Calculated properties

Compound; Space group; Theory; Result
C10H11BrClNO3; P21; r²SCAN+rVV10; "average QTAIM atomic volume of C 8.2 Å3; average QTAIM atomic volume of H 5.4 Å3; average QTAIM atomic volume of O 15.3 Å3; average QTAIM atomic volume of N 15.8 Å3; average QTAIM atomic volume of Br 33.0 Å3; average QTAIM atomic volume of Cl 28.7 Å3"
Au4AlSn; C2/m; r2SCAN; "average QTAIM atomic volume of Au 21.4 Å3; average QTAIM atomic volume of Al 7.4 Å3; average QTAIM atomic volume of Sn 17.7 Å3"
AuPd2Sr6; P-31m; r2SCAN; "average QTAIM atomic volume of Sr 30.3 Å3; average QTAIM atomic volume of Pd 52.2 Å3; average QTAIM atomic volume of Au 69.2 Å3"
Y4Mg3Cu2; C2/m; r2SCAN; "average QTAIM atomic volume of Y 22.9 Å3; average QTAIM atomic volume of Mg 17.3 Å3; average QTAIM atomic volume of Cu 38.0 Å3"